DFT results

According to a search for hops corrected in HSE06 (with a learned potential, which alone relaxed some or all structures), YBiAl2O6 (R3) (ion: Cu, by: interstitial, directions: 1) (remark: here with no correction for the supercell's size) has a HSE06 diffusion barrier for interstitial copper along the most favourable path of 1.13 eV. At the a search for hops corrected in HSE06 (with a learned potential, which alone relaxed some or all structures) level, Be3 Ca1 O4 (Pmn2₁, no. 31) (ion: Cu, by: interstitial, directions: 1) (remark: here with no correction for the supercell's size) shows a HSE06 diffusion barrier for interstitial copper along the most favourable path of 1.34 eV. At the a search for hops corrected in HSE06 (with a learned potential, which alone relaxed some or all structures) level, Li10 Mg9 O24 Ta4 (P1, no. 1) (remark: here with no correction for the supercell's size) shows a HSE06 diffusion barrier for interstitial copper along the most favourable path of 2.93 eV. According to HSE06 (on a learned potential's structures, which DFT didn't relax again where its forces were small, with any size correction from that potential's own relaxations, and in HSE06's lattice), F1 O5 Ti2 Y1 (Pnma, no. 62) (ion: Cu, by: interstitial, directions: 1) has a HSE06 diffusion barrier for interstitial copper along the most favourable path of 1.94 eV. According to HSE06 (on a learned potential's structures, which DFT didn't relax again where its forces were small, with any size correction from that potential's own relaxations, and in HSE06's lattice), bixbyite gallium oxide (ion: Cu, by: interstitial, directions: 1) (remark: here with no correction for the supercell's size) has a HSE06 diffusion barrier for interstitial copper along the most favourable path of 1.19 eV. According to a search for hops corrected in HSE06 (with a learned potential, which alone relaxed some or all structures), Cr2 Ni8 O11 (P1̄, no. 2) has a HSE06 diffusion barrier for interstitial copper along the most favourable path of 4.70 eV. At the HSE06 (on a learned potential's structures, which DFT didn't relax again where its forces were small, with any size correction from that potential's own relaxations, and in HSE06's lattice) level, Be1 Cd3 O4 (Pmn2₁, no. 31) shows a HSE06 diffusion barrier for interstitial copper along the most favourable path of 0.72 eV. According to a search for hops corrected in HSE06 (with a learned potential, which alone relaxed some or all structures), lutetium pyrogermanate (C2/m, no. 12) has a HSE06 diffusion barrier for interstitial copper along the most favourable path of 0.57 eV. At the HSE06 (on a learned potential's structures, which DFT didn't relax again where its forces were small, with any size correction from that potential's own relaxations, and in HSE06's lattice) level, rubidium metasilicate (Cmcm, no. 63) (ion: Cu, by: interstitial, directions: 1) (remark: here with no correction for the supercell's size) shows a HSE06 diffusion barrier for interstitial copper along the most favourable path of 1.31 eV. According to a search for hops corrected in HSE06 (with a learned potential, which alone relaxed some or all structures), pyrochlore calcium pyroantimonate (ion: Cu, by: interstitial, directions: 1) has a HSE06 diffusion barrier for interstitial copper along the most favourable path of 2.39 eV. At the HSE06 (on a learned potential's structures, which DFT didn't relax again where its forces were small, with any size correction from that potential's own relaxations, and in HSE06's lattice) level, O3 Rh1 Sc1 (R3c, no. 161) (ion: Cu, by: interstitial, directions: 1) shows a HSE06 diffusion barrier for interstitial copper along the most favourable path of 1.49 eV. At the a search for hops corrected in HSE06 (with a learned potential, which alone relaxed some or all structures) level, Al1 Ga3 O6 (Ia3̄, no. 206) (ion: Cu, by: interstitial, directions: 1) shows a HSE06 diffusion barrier for interstitial copper along the most favourable path of 1.36 eV. According to HSE06 (on a learned potential's structures, which DFT didn't relax again where its forces were small, with any size correction from that potential's own relaxations, and in HSE06's lattice), beryllium silicate (Cc, no. 9) (ion: Cu, by: interstitial, directions: 1) has a HSE06 diffusion barrier for interstitial copper along the most favourable path of 2.09 eV.